First-principles data

formula, space group, system, theory, remark, result, observed
orthorhombic ruthenium beryllium silicide Ru4BeSi2, Pnma, -, r²SCAN, -, mean atomic volume 12.2 Å3/atom, -
orthorhombic barium palladium sulfide Ba3Pd2S, Pmmn, -, r²SCAN, -, density 5.71 g/cm^3; energy relative to competing phases 28 meV atom⁻¹; cohesive energy (E_coh) 4.05 eV atom⁻¹; D(EF) 0.08 per eV per atom, -
BaCa2MgCd5AsP5, Cm, -, r²SCAN, -, r2SCAN Eg per unit mean electron effective mass 8.5 eV/mₑ, -
orthorhombic C2F2O2Ru, Cmce, -, optB86b-vdW, -, mean atomic volume 16.1 Å3/atom, -
tetragonal zinc beryllium telluride ZnBe4Te5, I-4, -, r2SCAN+rVV10, -, ΔHf -0.47 eV atom⁻¹, -
hexagonal cobalt molybdenum telluride CoMoTe4, P6_3/mmc, spin-orbit: if heavy, "Eliashberg theory (on r2SCAN's linear response, with PBEsol's spin-orbit correction)", -, "superconducting Tc within the isotropic approximation to Eliashberg theory 3.9 K; anisotropic Migdal–Eliashberg critical temperature Tc (r²SCAN, SOC-corrected where applicable) 3.8 K; electron-phonon coupling constant 0.85; logarithmic average phonon frequency ω_log in r2SCAN, including any spin-orbit correction 8.3 meV; linear specific heat coefficient γel (r2SCAN, incl. any SOC correction) 8.09 mJ/(mol K²); clean-limit λL (r2SCAN, SOC-corrected where applicable) 126 nm", -
hexagonal lithium copper oxide LiCuO2, P6_3/m, -, r2SCAN+U, -, mean atomic volume 14.5 Å3/atom, -
cubic thorium arsenide Th3As4, I-43d, temperature: 300, Boltzmann equation in r2SCAN, -, "orientation-averaged phonon thermal conductivity at 300 K from r²SCAN Boltzmann transport calculations 3.30 W m-1 K-1; minimum over directions of the lattice thermal conductivity κl at 300 K from r2SCAN Boltzmann transport 3.30 W m-1 K-1; κL anisotropy (max/min) at 300 K from the r²SCAN phonon BTE 1.00; r2SCAN BTE mode-averaged phonon linewidth normalized by frequency at 300 K 0.72 %; relative coherence contribution to the lattice thermal conductivity at 300 K (BTE, r2SCAN) 3.83 %", thermal conductivity = 5.44 W/(m K)
tetragonal lithium zirconium selenide LiZrSe2, I4_1/amd, -, r²SCAN, -, "minimum ħω_p over polarizations 1.79 eV; ωp,mid/ωp,max (principal values) 1; solar absorptance αs (flat surface) 61 %; visible light transmittance of a film 200 nm thick 6 %; Q_LSP (−ε′/ε″) at 555 nm 0.00; reflectance (555 nm) 19 %", -
rhombohedral N4PY3, R3m, -, "HSE06 with spin-orbit coupling where it matters, averaged at 300 K, over all directions", -, direction-averaged hole mass from HSE06 2.79 m0, -
orthorhombic BNbSi, Cmcm, spin-orbit: if heavy, r²SCAN, -, "ρph(300 K) along the best-conducting direction (r2SCAN, SOC-corrected where applicable) 7.05 μΩ-cm; ratio of worst-direction to best-direction resistivity in r2SCAN, after any SOC correction 2.01; Ziman resistivity ρe-ph at T = 77 K (r²SCAN plus SOC correction, if any) 0.56 μΩ-cm; d ln ρe-ph/dT at T = 300 K (r2SCAN, SOC-corrected where applicable) 0.466 % per K; electron transport relaxation time τtr at 300 K (Drude model, r2SCAN, incl. any SOC correction) 35.1 fs; Drude plasma energy at the r2SCAN level, with any correction for the spin-orbit interaction 3.82 eV", -
Zn2Ga2O5, Imm2, -, r²SCAN, -, mean atomic volume 12.9 Å3/atom, -
monoclinic AgBr6CuHgZn, P2, -, r2SCAN+rVV10, -, bulk modulus K 19 GPa, -
triclinic potassium molybdenum oxide K3MoO4, P-1, -, r2SCAN+U, the magnetic order is undecided, largest site-resolved magnetic moment 0.46 μ_B; μ_0M_s 0.08 T; energy advantage of parallel spin alignment over the best alternative arrangement 0.0 meV per magnetic atom, -
tetragonal Cd4S3Se, I-42m, "temperature: 300, grain: 50", r²SCAN, -, "largest eigenvalue of κ_lat (r2SCAN, phonon BTE, T = 300 K) 8.66 W m-1 K-1; isotopically pure average lattice thermal conductivity at 300 K (r2SCAN, BTE) 8.81 W m-1 K-1; r2SCAN BTE 4ph share of heat-carrying phonon scattering at T = 300 K 32.8 %; thermal-conductivity-weighted median phonon mean free path at 300 K from r2SCAN BTE calculations 224.0 nm; lattice contribution to the thermal conductivity along a at 300 K (Boltzmann transport, r2SCAN functional) 8.62 W m-1 K-1; κ_lat,b (300 K, BTE, r2SCAN) 8.62 W m-1 K-1", -
tetragonal Ni3ZnAl2 intermetallic, P4/mmm, spin-orbit: if heavy, "phonons alone in r2SCAN, at 300 K", -, "phonon-limited electrical resistivity at 300 K 7.11 μΩ-cm; electron mean free path λ at 300 K (r2SCAN, with any SOC correction) 14.3 nm", -